[transition-state theory on RPBE with PBEsol's prefactor] isolated Rh adatom at an Co-alloyed B-type step edge on Rh(111) (Co in alternate edge sites) (remark: the same calculation in r2SCAN+rVV10 missed its lab check on barriers; the added element's arrangement is assumed): single-path rate of adatom descent at the step via the hopping mechanism at 25 °C = 20000 s⁻¹, single-path rate of adatom descent at the step via the hopping mechanism at 100 °C = 800000 s⁻¹, single-path rate of adatom descent at the step via the hopping mechanism at 250 °C = 5.3e+07 s⁻¹, single-path rate of adatom descent at the step via the hopping mechanism at 400 °C = 5.4e+08 s⁻¹
[transition-state theory on r2SCAN+rVV10] Mo monomer at a step with a close-packed edge row on Mo(110) (remark: this method missed its lab check on barriers; the slab's magnetism may be an artefact): single-path rate of adatom descent at the step via the hopping mechanism at 25 °C = 2.5e-15 s⁻¹, single-path rate of adatom descent at the step via the hopping mechanism at 100 °C = 6.4e-10 s⁻¹, single-path rate of adatom descent at the step via the hopping mechanism at 250 °C = 0.00096 s⁻¹, single-path rate of adatom descent at the step via the hopping mechanism at 400 °C = 2.5 s⁻¹
[transition-state theory on r2SCAN+rVV10] a single Ir adatom at a B step (with a triangular microfacet), with Mg in every second site of its edge, of Ir(111) (remark: this method missed its lab check on barriers; the adatom is metastable, as it's lower once it enters or rearranges the surface; the added element's arrangement is assumed): single-path rate of adatom descent at the step via the hopping mechanism at 25 °C = 3.1e-09 s⁻¹, single-path rate of adatom descent at the step via the hopping mechanism at 100 °C = 4.9e-05 s⁻¹, single-path rate of adatom descent at the step via the hopping mechanism at 250 °C = 3.0 s⁻¹, single-path rate of adatom descent at the step via the hopping mechanism at 400 °C = 1400 s⁻¹
[transition-state theory on r2SCAN+rVV10] stepped Cu(100) with a single Cu adatom and a close-packed step having Zn at every second edge position (remark: this method missed its lab check on barriers; the added element's arrangement is assumed): single-path rate of adatom descent at the step via the hopping mechanism at 25 °C = 0.0048 s⁻¹, single-path rate of adatom descent at the step via the hopping mechanism at 100 °C = 4.8 s⁻¹, single-path rate of adatom descent at the step via the hopping mechanism at 250 °C = 13000 s⁻¹, single-path rate of adatom descent at the step via the hopping mechanism at 400 °C = 980000 s⁻¹